- amorphous InGaZnO4 (cooled at 3 K/ps), O atom (neighbours Zn at 1.97 Å (which has 4 O), In at 2.10 Å (6 O), In at 2.27 Å (5 O), In at 2.45 Å (6 O)), defect-free, quenched sample 8, 1 eV broadening, energy scale calibrated to ZnO's measured peak: LAK with a full core hole on r2SCAN geometries (remark: not checked against measurements; a learned potential made the glass) peak cross-section of the O K-edge absorption (1st of 4 peaks) 0.95 Mb, peak cross-section of the O K-edge absorption (2nd of 4 peaks) 0.80 Mb, peak cross-section of the O K-edge absorption (3rd of 4 peaks) 0.40 Mb, peak cross-section of the O K-edge absorption (4th of 4 peaks) 0.33 Mb
- amorphous indium-gallium oxide (1:5 In:Ga), O atom (neighbours Ga at 1.83 Å (which has 4 O), Ga at 1.84 Å (5 O), Ga at 2.02 Å (5 O)), no defects, quench #4, broadening = 1 eV, energy calibrated to expt. ZnO peak: r2SCAN with a full core hole (remark: not checked against measurements; a learned potential made the glass) peak cross-section of the O K-edge absorption (1st of 3 peaks) 0.89 Mb, peak cross-section of the O K-edge absorption (2nd of 3 peaks) 0.97 Mb, peak cross-section of the O K-edge absorption (3rd of 3 peaks) 0.40 Mb
- amorphous indium-gallium oxide (2:1 In:Ga), O atom (neighbours Ga at 1.99 Å (which has 4 O), In at 2.16 Å (5 O), In at 2.20 Å (5 O), In at 2.28 Å (4 O); 3.99 Å from the defect) at an O vacancy (charge 0; the missing O was bonded to 3 In; nearest metals In at 1.7 Å, In at 2.0 Å, In at 2.2 Å, In at 3.2 Å and In at 3.3 Å), smeared by 1 eV, energy axis anchored to the peak position measured for ZnO: r2SCAN with half a core hole (remark: not checked against measurements; a learned potential made the glass) peak cross-section of the O K-edge absorption (1st of 2 peaks) 1.08 Mb, peak cross-section of the O K-edge absorption (2nd of 2 peaks) 0.65 Mb
- amorphous Ga-Zn oxide (Ga:Zn = 1:2), O atom (of a hydroxyl; neighbours Ga at 1.89 Å (which has 4 O), Zn at 2.03 Å (4 O); H at 0.999 Å; 1.0 Å from the defect) at interstitial H (charge +1; as a hydroxyl; nearest metals Ga at 2.4 Å, Zn at 2.4 Å, Zn at 2.5 Å, Zn at 2.9 Å and Zn at 3.0 Å), 1 eV broadening, energy scale calibrated to ZnO's measured peak: r2SCAN with a full core hole (remark: not checked against measurements; a learned potential made the glass; includes a lasting rearrangement of the glass) peak cross-section of the O K-edge absorption (the only peak) 1.32 Mb
- amorphous In-Zn oxide (In:Zn = 2:1), O atom (neighbours In at 2.11 Å (which has 5 O), In at 2.13 Å (5 O), In at 2.32 Å (5 O), In at 2.33 Å (6 O)), defect-free, quenched sample 3, 1 eV broadening, energy scale calibrated to ZnO's measured peak: r2SCAN with half a core hole (remark: not checked against measurements; a learned potential made the glass) peak cross-section of the O K-edge absorption (1st of 3 peaks) 1.35 Mb, peak cross-section of the O K-edge absorption (2nd of 3 peaks) 0.91 Mb, peak cross-section of the O K-edge absorption (3rd of 3 peaks) 0.55 Mb
- amorphous indium-zinc oxide (1:5 In:Zn), O atom (neighbours Zn at 1.91 Å (which has 3 O), Zn at 1.93 Å (4 O), Zn at 2.02 Å (4 O), Zn at 2.03 Å (4 O)), no defects, quench #4, broadening = 1 eV, energy calibrated to expt. ZnO peak: r2SCAN with a full core hole (remark: not checked against measurements; a learned potential made the glass) peak cross-section of the O K-edge absorption (1st of 2 peaks) 0.89 Mb, peak cross-section of the O K-edge absorption (2nd of 2 peaks) 0.87 Mb
- amorphous gallium-zinc oxide (5:1 Ga:Zn), O atom (neighbours Ga at 1.85 Å (which has 4 O), Ga at 1.85 Å (4 O), Zn at 1.99 Å (5 O)), no defects, quench #6, broadening = 1 eV, energy calibrated to expt. ZnO peak: r2SCAN with half a core hole (remark: not checked against measurements; a learned potential made the glass) peak cross-section of the O K-edge absorption (1st of 3 peaks) 0.91 Mb, peak cross-section of the O K-edge absorption (2nd of 3 peaks) 1.29 Mb, peak cross-section of the O K-edge absorption (3rd of 3 peaks) 0.54 Mb
- amorphous In-Ga-Zn oxide (In:Ga:Zn = 2:3:1), mean spectrum of 8 random O atoms, defect-free, quenched sample 7, 1 eV broadening, energy scale calibrated to ZnO's measured peak: r2SCAN with half a core hole (remark: not checked against measurements; a learned potential made the glass) peak cross-section of the O K-edge absorption (1st of 2 peaks) 0.93 Mb, peak cross-section of the O K-edge absorption (2nd of 2 peaks) 1.08 Mb